{"formula": "Ca2Pd5Ga2Al", "sg": "P4/mbm, tetragonal", "xc": "r2SCAN", "spectral reflectance R(λ) at 450 nm [%]": 50, "spectral reflectance R(λ) at 550 nm [%]": 61, "spectral reflectance R(λ) at 633 nm [%]": 64, "spectral reflectance R(λ) at 650 nm [%]": 66}
{"formula": "YCoP", "sg": "P63/mmc, hexagonal", "xc": "r2SCAN", "spectral reflectance R(λ) at 450 nm [%]": 38, "spectral reflectance R(λ) at 550 nm [%]": 57, "spectral reflectance R(λ) at 633 nm [%]": 60, "spectral reflectance R(λ) at 650 nm [%]": 61}
{"formula": "TiMo2Ga", "sg": "Ama2, orthorhombic", "xc": "r2SCAN", "spectral reflectance R(λ) at 450 nm [%]": 58, "spectral reflectance R(λ) at 550 nm [%]": 56, "spectral reflectance R(λ) at 633 nm [%]": 59, "spectral reflectance R(λ) at 650 nm [%]": 59}
{"formula": "Ru2ZnGa2", "sg": "P4/mbm", "xc": "r2SCAN", "spectral reflectance R(λ) at 450 nm [%]": 42, "spectral reflectance R(λ) at 550 nm [%]": 44, "spectral reflectance R(λ) at 633 nm [%]": 51, "spectral reflectance R(λ) at 650 nm [%]": 52}
{"formula": "MgRh6SiP3", "sg": "P-6m2, hexagonal", "xc": "r2SCAN", "spectral reflectance R(λ) at 450 nm [%]": 45, "spectral reflectance R(λ) at 550 nm [%]": 49, "spectral reflectance R(λ) at 633 nm [%]": 49, "spectral reflectance R(λ) at 650 nm [%]": 49}
{"formula": "Zn2Al", "sg": "I4/mmm", "xc": "r2SCAN", "spectral reflectance R(λ) at 450 nm [%]": 84, "spectral reflectance R(λ) at 550 nm [%]": 74, "spectral reflectance R(λ) at 633 nm [%]": 82, "spectral reflectance R(λ) at 650 nm [%]": 86}
{"formula": "ScMgCu2", "sg": "P4/mmm, tetragonal", "xc": "r2SCAN", "spectral reflectance R(λ) at 450 nm [%]": 43, "spectral reflectance R(λ) at 550 nm [%]": 60, "spectral reflectance R(λ) at 633 nm [%]": 60, "spectral reflectance R(λ) at 650 nm [%]": 59}
{"formula": "BaPd2InSi", "sg": "P4/nmm", "xc": "r2SCAN", "spectral reflectance R(λ) at 450 nm [%]": 39, "spectral reflectance R(λ) at 550 nm [%]": 65, "spectral reflectance R(λ) at 633 nm [%]": 60, "spectral reflectance R(λ) at 650 nm [%]": 60}